compound & case & method & shortest bond length between an N atom of the adsorbate and an Mo atom of the surface [angstrom] & largest change in N–N bond distance upon adsorption [angstrom] & largest Δd(N-H) on adsorption [angstrom] & largest Δd(C-N) on adsorption [angstrom] \\
\hline
benzotriazole adsorbed on Mo(110), with half a layer of O in threefold hollows (2×1) & coverage 0.89 per nm², intact & r²SCAN+rVV10 & 2.11 & 0.068 & 0.012 & 0.011 \\